## bare Ag(111), reaction WCl5 → WCl4* + Cl* (dissociative adsorption), 1.15 nm² cell
r2SCAN+rVV10 results
d(W–Cl) at the TS (bond cleaved): 3.42 angstrom
lower bound on ν_imag at the transition state: 77 cm^-1